amorphous-phase InGaZnO4, In atom (bonded to 5 O and 1 H; to 6 O without the defect; 1.90 Å from the defect) at interstitial H (charge -1; as H on metal; nearest metals Zn at 1.6 Å, In at 1.9 Å, Zn at 2.5 Å, Ga at 3.5 Å and Ga at 3.5 Å) | r2SCAN meta-GGA (remark: not checked against measurements; a learned potential made the glass; usually not the lowest form at this charge; without the cell's charged background, about 0.2 eV higher per unit of positive charge; with the core hole its sign may differ) | In 1s binding energy shift without final-state effects, relative to the In average in the defect-free film -0.04 eV | In 1s BE shift (initial state only, same atom, defective minus pristine) -0.07 eV
Cu at the Rh(111)/TiN(001) coincidence interface, substituting on the most open Rh site, one solute atom per 1.00 nm², matched at 16:11 surface cells, rotated by 4.3°, TiN strained by 2.4% and -0.8% | r2SCAN meta-GGA (remark: not checked against measurements; an idealized interface, with no sites tried inside the TiN) | segregation energy ΔE_seg from a bulk Rh substitutional site (negative if bound) -0.06 eV
an N dangling bond (backed by two Si and one Ga) with O in place of the N near the interface of Si3N4 on the polar faces of Al0.25Ga0.75N, 1.4 Å into the amorphous Si3N4 from interface 1, the metal face, (0001), of Al0.25Ga0.75N against Si3N4 | r2SCAN meta-GGA (remark: one site in one model; one charge is only metastable; its depth differs with its charge; the same calculation in HSE06 missed its lab check) | thermodynamic charge transition level ε(-1/-2) referenced to the Al0.25Ga0.75N valence band maximum 2.95 eV
cubic Ga7AlAs8 (space group F-43m, No. 216), Li_{Al} center, an ordered alloy | r²SCAN with HSE06 band edges + a hydrogenic model with r²SCAN's band mass (remark: spin-orbit coupling matters here, and is left out) | (0/-) acceptor level above the valence band 0.04 eV | (0/-) acceptor level below the conduction band 1.45 eV | (-/2-) double acceptor level above the valence band 0.14 eV | (-/2-) double acceptor level below the conduction band 1.34 eV